First-principles data

PBE0 gives Ge_Zr-Sc_Zr in m-ZrO2 (remark: the host may rearrange around Ge_Zr–Sc_Zr(+1)) a transition level above valence band (+1/0) of 0.82 eV.